Computed values

PBEsol run on AgMg2Li [Fm-3m, #225] finished: DOS within ~0.2 eV of E_F = 0.337 states/eV per atom, average Fermi velocity = 10.59 10⁵ m/s
PBEsol run on Pd2SnGe [Pmn21], (100) surface, 7.1 Å film (remark: doubtful) finished: DOS within ~0.2 eV of E_F = 0.414 states/eV per atom
r2SCAN run on L12 Ni3Ti(111) surface [Pm-3m, #221], film thickness 6.2 Å (remark: doubtful) finished: DOS within ~0.2 eV of E_F = 0.915 states/eV per atom
r2SCAN+D3(BJ) run on PtTe [R-3m, #166], 2D sheet, N = 4 layers finished: DOS within ~0.2 eV of E_F = 0.454 states/eV per atom
PBEsol run on CdSr(110) surface [Pm-3m, #221], film thickness 16.9 Å finished: DOS within ~0.2 eV of E_F = 0.857 states/eV per atom
LDA run on TaPbPCl [P3m1], sheet, 3 layers finished: DOS within ~0.2 eV of E_F = 0.354 states/eV per atom
r2SCAN run on RuRhAl2 [P4/mmm], (110) surface, 6.3 Å film (remark: doubtful) finished: DOS within ~0.2 eV of E_F = 0.624 states/eV per atom
PBE+D4 run on AgF2 [P21/c, #14] finished: DOS within ~0.2 eV of E_F = 0.522 states/eV per atom
PBE run on Ta3WO8(010) surface [Cmmm, #65], film thickness 7.1 Å finished: DOS within ~0.2 eV of E_F = 0.626 states/eV per atom
r2SCAN run on NiIrSi2(010) surface [Pmc21, #26], film thickness 11.9 Å finished: DOS within ~0.2 eV of E_F = 0.311 states/eV per atom
PBE run on WSi2, thin (001)-oriented layer, thickness ≈ 12 Å finished: DOS within ~0.2 eV of E_F = 0.511 states/eV per atom
PBE run on CuAl(11-20) surface [R-3m, #166], film thickness 7.0 Å finished: DOS within ~0.2 eV of E_F = 0.331 states/eV per atom